Simulation summary

CuMg$_{6}$CoO$_{8}$ (space group #123) / r²SCAN+U / Pugh's ratio B/G 1.50 / v$_{l}$ 8.66 km/s / transverse speed of sound 5.15 km/s / Debye sound velocity v$_{D}$ 5.70 km/s / Debye temperature T$_{D}$ 805 K / κ$_{L}$,min 2.4 W/mK
B4C (space group Cm) / r2SCAN / Pugh's ratio B/G 1.16 / v$_{l}$ 14.4 km/s / transverse speed of sound 9.14 km/s / Debye sound velocity v$_{D}$ 10.0 km/s / Debye temperature T$_{D}$ 1548 K / κ$_{L}$,min 4.9 W/mK; vs expt.: B4C (R-3m): transverse speed of sound = 8.7 km/s (ceramic, hot-pressed, 99.5% dense), Debye temperature = 1370 K (calorimetric); B4C (phase not stated): longitudinal speed of sound = 14.04 km/s (ceramic, density 2.516 g/cm3)
K$_{2}$SnSi$_{3}$O$_{9}$ (space group #176) / r2SCAN / Pugh's ratio B/G 1.75 / v$_{l}$ 6.36 km/s / transverse speed of sound 3.62 km/s / Debye sound velocity v$_{D}$ 4.03 km/s / Debye temperature T$_{D}$ 501 K / κ$_{L}$,min 1.3 W/mK
Pr$_{2}$NiO$_{4}$ (space group #139) / r²SCAN+U / Pugh's ratio B/G 2.01 / v$_{l}$ 6.18 km/s / transverse speed of sound 3.38 km/s / Debye sound velocity v$_{D}$ 3.77 km/s / Debye temperature T$_{D}$ 475 K / κ$_{L}$,min 1.3 W/mK
Y$_{3}$ScMg$_{4}$ (space group #123) / r2SCAN (remark: metallic, and in good metals electrons carry most of the heat) / Pugh's ratio B/G 1.64 / v$_{l}$ 5.10 km/s / transverse speed of sound 2.96 km/s / Debye sound velocity v$_{D}$ 3.28 km/s / Debye temperature T$_{D}$ 327 K / κ$_{L}$,min 0.69 W/mK
Ba$_{3}$AlN$_{3}$ (space group #14) / r2SCAN / Pugh's ratio B/G 2.55 / v$_{l}$ 4.09 km/s / transverse speed of sound 2.07 km/s / Debye sound velocity v$_{D}$ 2.32 km/s / Debye temperature T$_{D}$ 256 K / κ$_{L}$,min 0.63 W/mK
Sc$_{5}$PtGa$_{4}$ (space group #123) / r2SCAN (remark: metallic, and in good metals electrons carry most of the heat) / Pugh's ratio B/G 2.25 / v$_{l}$ 4.87 km/s / transverse speed of sound 2.57 km/s / Debye sound velocity v$_{D}$ 2.88 km/s / Debye temperature T$_{D}$ 324 K / κ$_{L}$,min 0.80 W/mK
TlFe$_{2}$S$_{3}$ (space group #11) / r2SCAN / Pugh's ratio B/G 1.89 / v$_{l}$ 2.45 km/s / transverse speed of sound 1.36 km/s / Debye sound velocity v$_{D}$ 1.52 km/s / Debye temperature T$_{D}$ 159 K / κ$_{L}$,min 0.36 W/mK
VNi$_{2}$B$_{4}$ (space group #71) / r2SCAN (remark: metallic, and in good metals electrons carry most of the heat) / Pugh's ratio B/G 1.75 / v$_{l}$ 8.83 km/s / transverse speed of sound 5.03 km/s / Debye sound velocity v$_{D}$ 5.59 km/s / Debye temperature T$_{D}$ 837 K / κ$_{L}$,min 2.7 W/mK
Ni$_{5}$Zn$_{2}$Al (space group #139) / r2SCAN (remark: metallic, and in good metals electrons carry most of the heat) / Pugh's ratio B/G 2.63 / v$_{l}$ 5.80 km/s / transverse speed of sound 2.91 km/s / Debye sound velocity v$_{D}$ 3.26 km/s / Debye temperature T$_{D}$ 434 K / κ$_{L}$,min 1.3 W/mK
La$_{6}$SnP$_{2}$Te$_{3}$ (space group #12) / r²SCAN+rVV10 (remark: metallic, and in good metals electrons carry most of the heat) / Pugh's ratio B/G 1.80 / v$_{l}$ 4.24 km/s / transverse speed of sound 2.40 km/s / Debye sound velocity v$_{D}$ 2.67 km/s / Debye temperature T$_{D}$ 250 K / κ$_{L}$,min 0.50 W/mK
Tutton salt Tl$_{2}$Ni(SO$_{4}$)$_{2}$·6H$_{2}$O / r²SCAN+U / Pugh's ratio B/G 3.00 / v$_{l}$ 3.34 km/s / transverse speed of sound 1.61 km/s / Debye sound velocity v$_{D}$ 1.80 km/s / Debye temperature T$_{D}$ 243 K / κ$_{L}$,min 0.75 W/mK
Nb$_{3}$Mn (space group #63) / r2SCAN (remark: metallic, and in good metals electrons carry most of the heat) / Pugh's ratio B/G 2.60 / v$_{l}$ 4.99 km/s / transverse speed of sound 2.52 km/s / Debye sound velocity v$_{D}$ 2.82 km/s / Debye temperature T$_{D}$ 328 K / κ$_{L}$,min 0.85 W/mK
Ba2CaMg3 (space group P4/mmm) / r2SCAN (remark: metallic, and in good metals electrons carry most of the heat) / Pugh's ratio B/G 1.62 / v$_{l}$ 3.51 km/s / transverse speed of sound 2.04 km/s / Debye sound velocity v$_{D}$ 2.27 km/s / Debye temperature T$_{D}$ 200 K / κ$_{L}$,min 0.37 W/mK
LaMg$_{2}$InGa (space group #107) / r2SCAN (remark: metallic, and in good metals electrons carry most of the heat) / Pugh's ratio B/G 1.37 / v$_{l}$ 4.66 km/s / transverse speed of sound 2.84 km/s / Debye sound velocity v$_{D}$ 3.13 km/s / Debye temperature T$_{D}$ 320 K / κ$_{L}$,min 0.68 W/mK
La$_{2}$CoAuN (space group #123) / r2SCAN (remark: metallic, and in good metals electrons carry most of the heat) / Pugh's ratio B/G 2.41 / v$_{l}$ 4.21 km/s / transverse speed of sound 2.18 km/s / Debye sound velocity v$_{D}$ 2.44 km/s / Debye temperature T$_{D}$ 265 K / κ$_{L}$,min 0.64 W/mK